Computed values

aqueous [Sc(C6H5O7)(H2O)4], distorted pentagonal bipyramidal, singlet, ligand bound by 1 alcohol O and 2 carboxyl O, protonated at carboxyl O; ligand, in any protonation state: citrate | ωB97M-V/SMD//B3LYP-D4 with no outer waters | Wiberg bond order from Sc to the ligand's alcohol O 0.55 | lowest Wiberg bond order from Sc to the ligand's carboxyl O 0.40 | highest Wiberg bond order from Sc to the ligand's carboxyl O 0.48 | lowest Wiberg bond order from Sc to water 0.29 | highest Wiberg bond order from Sc to water 0.30